DFT results

copper dialuminide (space group I4/mcm), free-standing (110) nanofilm (thickness 0.71 nm), 7-atomic-layer slab, Al-terminated on both sides, unrelaxed spacing of 0.77 Å to the subsurface Cu layer by RPBE on rescaled r2SCAN geometries -> density of states at the Fermi level 0.428 states/(eV atom)
MoSi2 (space group I4/mmm), free-standing 1.02 nm diameter [001] nanowire, 48 atoms per repeat, as Mo16Si32 by PBEsol + non-self-consistent spin-orbit coupling on rescaled r2SCAN geometries -> density of states at the Fermi level 0.394 states/(eV atom)
nickel disilicide (space group Fm-3m), free-standing (111) nanofilm (thickness 1.24 nm), 12-atomic-layer slab, Si-terminated on both sides, unrelaxed spacing of 0.78 Å to the subsurface Ni layer, ordered O adlayer of 8 atoms/nm² on the top surface by r2SCAN -> density of states at the Fermi level (per atom of the conductor) 0.285 states/(eV atom)
Ru (space group P63/mmc), free-standing 1.76 nm thick (11-20) film, 13 atomic layers by r2SCAN (remark: magnetic here, unlike the bulk, perhaps spuriously; functionals differ widely on its moments) -> density of states at the Fermi level 0.929 states/(eV atom)
niobium trialuminide (space group I4/mmm), anti-site disordering, tetragonal D022, degree of long-range order 0.89 on a scale from 0 for random to 1 for ordered by r2SCAN on PBEsol geometries -> density of states at the Fermi level 0.24 states/(eV atom), energy above the perfect crystal 0.099 eV/atom
Rh (space group Fm-3m), free-standing 0.76 nm thick (100) film, 4 atomic layers by RPBE on rescaled r2SCAN geometries (remark: functionals differ widely on its moments) -> density of states at the Fermi level 2.03 states/(eV atom)
nickel monoaluminide (space group Pm-3m), free-standing (100) nanofilm (thickness 0.72 nm), 5 atomic layers, Al-terminated on both sides, ordered F adlayer of 6.1 atoms/nm² on the top surface by r2SCAN -> density of states at the Fermi level (per atom of the conductor) 0.315 states/(eV atom)
iridium (space group Fm-3m), free-standing (100) nanofilm (thickness 0.77 nm), number of atomic layers N = 4 by RPBE on rescaled r2SCAN geometries -> density of states at the Fermi level 1.61 states/(eV atom)
tantalum trialuminide (space group I4/mmm), anti-site disordering, tetragonal D022, degree of long-range order 0.00 on a scale from 0 for random to 1 for ordered by PBEsol (remark: a cell changed shape, which a film might not allow) -> density of states at the Fermi level 0.48 states/(eV atom), energy above the perfect crystal 0.210 eV/atom
tantalum phosphide (space group I41md), free-standing (001) nanofilm (thickness 1.14 nm), 8-atomic-layer slab, asymmetrically terminated, topmost layer Ta by PBEsol on rescaled r2SCAN geometries (remark: functionals differ widely on its moments) -> density of states at the Fermi level 0.624 states/(eV atom)
scandium trialuminide (space group Pm-3m), free-standing (111) nanofilm (thickness 1.18 nm), 5 atomic layers thick, top surface covered by an ordered chlorine overlayer at 3.5 atoms nm⁻² by r2SCAN -> density of states at the Fermi level (per atom of the conductor) 0.412 states/(eV atom)
gold (space group Fm-3m), free-standing (111) nanofilm (thickness 0.48 nm), number of atomic layers N = 2 by PBEsol on rescaled r2SCAN geometries -> density of states at the Fermi level 0.319 states/(eV atom)
TiSi2 (space group Fddd), randomly placed Si atoms on Ti sites, 11.9 per 100 lattice sites, or 36% of the Ti sites by LDA on PBEsol geometries (remark: the lattice partly rebuilt itself on relaxing; a cell changed shape, which a film might not allow; not fully relaxed) -> density of states at the Fermi level 0.41 states/(eV atom)
aluminum (space group Fm-3m), P randomly substituted for Al, 2.9 defects per 100 lattice sites by r2SCAN on PBEsol geometries -> density of states at the Fermi level 0.37 states/(eV atom)
ditantalum nitride (space group P-3m1), O randomly substituted for N, 9% of N sites, equivalent to 3.0 per 100 total lattice sites by PBEsol -> density of states at the Fermi level 0.40 states/(eV atom)
Cu (space group Fm-3m), free-standing 1.86 nm thick (111) film, 9 atomic layers, with 9 F atoms/nm² adsorbed in an ordered layer on the top face by r2SCAN -> density of states at the Fermi level (per atom of the conductor) 0.292 states/(eV atom)